compound, space group, theory, result
KInO, C2/m, r²SCAN+rVV10, electron band mass 0.46 m_0
K3TaSe4, Pnma, r²SCAN+rVV10, Ta-site V_zz -3.01 ×10²¹ V/m²; electric field gradient asymmetry η at the tantalum nucleus 0.82; magnitude of the Ta quadrupole coupling constant 231 MHz; max. NQR freq. (Ta) 46.0 MHz
Ta2VMn, P4/mmm, DFT-r2SCAN, Ta-site V_zz 7.54 ×10²¹ V/m²; electric field gradient asymmetry η at the tantalum nucleus 0.86; magnitude of the Ta quadrupole coupling constant 578 MHz; max. NQR freq. (Ta) 114 MHz; V-site V_zz -0.88 ×10²¹ V/m²; electric field gradient asymmetry η at the vanadium nucleus 0.00
Zr2GeSiTe2, P-4m2, r²SCAN+rVV10, ρ × λ (worst axis) 139 ×10⁻¹⁶ Ω m²